At the a collision-limit estimate on PBE0-D3(BJ) level, the gas-phase reaction YCp2(OSiMe3) → YCp2 + OSiMe3 (remark: not checked against measurements) shows a log10(k∞,max/s⁻¹) at 200 °C of -40.1, a log10(k∞,max/s⁻¹) at 300 °C of -29.6 and a log10(k∞,max/s⁻¹) at 400 °C of -22.3.
At the a collision-limit estimate on PBE0-D3(BJ) level, the gas-phase reaction Zn(OH)2 → Zn(OH) + OH (remark: not checked against measurements) shows a log10(k∞,max/s⁻¹) at 200 °C of -26.1, a log10(k∞,max/s⁻¹) at 300 °C of -18.5 and a log10(k∞,max/s⁻¹) at 400 °C of -13.2.
At the a collision-limit estimate on ωB97M(2)//PBE0-D3(BJ) level, the gas-phase reaction TaF4(hmds) → TaF4 + hmds (hmds: bis(trimethylsilyl)amido) (remark: not checked against measurements) shows a log10(k∞,max/s⁻¹) at 200 °C of -28.4, a log10(k∞,max/s⁻¹) at 300 °C of -19.7 and a log10(k∞,max/s⁻¹) at 400 °C of -13.6.
According to a collision-limit estimate on ωB97M(2)//PBE0-D3(BJ), the gas-phase reaction Zr(SiH3)4 → Zr(SiH3)3 + SiH3 (remark: not checked against measurements) has a log10(k∞,max/s⁻¹) at 200 °C of -7.1, a log10(k∞,max/s⁻¹) at 300 °C of -2.7 and a log10(k∞,max/s⁻¹) at 400 °C of 0.3.